Calculated properties

Calculations on the reaction Ge2H6(g) → Ge2H5* + H* (dissociative adsorption) at the two atoms of one dimer (bare Ge and bare Ge) on clean Si(001) 2×1 (2.36 nm² simulation cell) with RPBE//r2SCAN+rVV10 (remark: not checked against measurements) yield a reactant adsorption energy (negative if bound) of 0.07 eV and a reaction energy relative to the separated reactants of -1.09 eV. Calculations on a Cl atom (bonded to Si of the surface) of reacted Cl2 (split into CH3Cl (with CH3 from the slab, with no bond to the surface) and Cl (on Si)) on α-cristobalite SiO2(101) with 2.4 OSiMe3 and 2.4 OH per nm² (coverage 0.61 per nm²) with r2SCAN ΔSCF on r2SCAN+rVV10 geometries (remark: not checked against measurements; one of several forms of this termination; other products may be lower) yield a Cl 2p3/2 XPS chemical shift referenced to the Cl-bonded Cl atom of gas-phase Cl₂ of -3.51 eV, an initial-state contribution to the Cl 2p3/2 core-level shift relative to Cl bonded to Cl in gas-phase Cl₂ of -2.32 eV and a core-hole relaxation part of ΔEB(Cl 2p3/2) w.r.t. Cl bound to a neighbouring Cl in gas-phase Cl₂ of -1.19 eV. Calculations on a Si atom (bonded to 2 N and 2 C) of intact adsorbed SiMe2(NMe2)2 on clean (110) surface of RuAl (surface coverage 1.00 nm⁻²) with RPBE ΔSCF on r2SCAN+rVV10 geometries (remark: not checked against measurements; the hole is probably overscreened in this small cell) yield a core-level Si 2p3/2 binding-energy shift (relative to Si bonded to 2 N and 2 C in gaseous SiMe2(NMe2)2, after adding the adsorbate-free surface's work function) of 0.56 eV. Calculations on the gas-phase dissociative electron attachment e⁻ + SnCl4(py) → SnCl3(py)⁻ (as loosely held pieces) + Cl (py: pyridine) with r2SCAN-D4//ωB97X-D3(BJ) (remark: not checked against measurements) yield a thermochemical reaction threshold ΔE(0 K) of -0.19 eV. Calculations on polar o-Hf₀.₅Zr₀.₅O₂ with 12.5% of the cations replaced by Er and 3.12% of the O sites left vacant as compensation (fully relaxed, one Hf₁₄Zr₁₄Er₄O₆₂ SQS, uniform shift-across (SA) switching path through Pbcm, O passing through the cation planes) with HSE06 on r2SCAN+rVV10 geometries (remark: 4f levels left out) yield a calculated Eg (at the transition state) of 4.79 eV. Calculations on interstitial Ir in monoclinic HfO2 (space group P21/c) (net spin 0 μB at charge +1 and 1 μB at charge 0) with HSE (remark: one charge is never the lowest (negative U)) yield a ΔQ (+1/0) of 6.41 amu^½ Å and a largest single-atom relaxation between charge states +1 and 0 of 0.43 Å. With GGA-PBEsol, we obtain for the band of the Si-H stretch of SiH bonded to three Si (one mode per cell) at the reacting site after the step Si2H5* → SiH* + SiH4(g) (at two bonded surface atoms (Si-Si2H5 and Si-H)) on otherwise hydrogen-terminated Si(110) surface (slab model with a cell area of 1.3 nm²) (remark: the product may have lower forms) a harmonic normal-mode frequency of 2110 cm⁻¹. With HISS, we obtain for substitutional magnesium (Mg_Ga) with additional hydrogen near the a-Al₂O₃/a-InGaZnO₄ heterointerface (depth in a-InGaZnO₄ = 2.3 Å, relative to interface 1) (remark: one site in one model; includes a wider rearrangement of the stack; not checked against measurements) a ΔE_pass relative to H₂ molecules, EF at mid-gap of a-InGaZnO₄ (negative = exothermic) of -2.26 eV. Calculations on an In atom (bonded to 6 O; 4.00 Å from the defect) at interstitial H (charge -1; as H on metal; nearest metals Ga at 1.7 Å, In at 2.0 Å, Ga at 3.3 Å, In at 3.3 Å and In at 3.4 Å) in a-InGaO (In:Ga = 1:1) with HSE06 on r2SCAN geometries (remark: such values missed their lab check, which had only other elements; a learned potential made the glass; usually not the lowest form at this charge) yield a quadrupole coupling constant C_Q of ¹¹⁵In of -90 MHz. Calculations on Co-doped tetragonal (P42/nmc) Hf₀.₅Zr₀.₅O₂ with Co on 6.25% of cation sites and compensating vacancies on 3.12% of O sites (cell and ions relaxed to zero stress, single Hf₁₅Zr₁₅Co₂O₆₂ SQS cell) with GGA-PBEsol (remark: not checked against measurements) yield a short lattice constant of the pseudocubic cell of 5.056 Å, an intermediate pseudocubic lattice parameter of 5.062 Å and a pseudocubic long-axis length of 5.140 Å. With scalar-relativistic LDA, we obtain for an isolated pair of neutral Cr and La atoms (lowest electronic state found, head-on collision, by centre-of-mass energy) (remark: not checked against measurements) an internuclear separation at closest approach for E = 1 eV of 1.664 Å, an internuclear separation at closest approach for E = 3 eV of 1.607 Å, an internuclear separation at closest approach for E = 10 eV of 1.478 Å, an internuclear separation at closest approach for E = 30 eV of 1.301 Å, an internuclear separation at closest approach for E = 100 eV of 1.065 Å and an internuclear separation at closest approach for E = 300 eV of 0.848 Å. With r²SCAN, we obtain for a Zn atom (bonded to 4 O at 1.90 to 2.02 Å) in low-density amorphous InGaZnO₄ (5.24 g/cm³) (defect-free, melt-quenched sample 7) (remark: such values missed their lab check; a learned potential made the glass) an electric quadrupole interaction constant C_Q(⁶⁷Zn) of 18.1 MHz and an asymmetry parameter η of the electric field gradient tensor of 0.24.